Calculated properties

r2SCAN+rVV10 gives ZrSi(001)/Si2N2O(110) a shortest distance across of 1.98 Å and an interface dipole of -0.99 eV.
r2SCAN+rVV10 gives HfS2(0001)/CuCl(111)A a shortest distance across of 2.20 Å.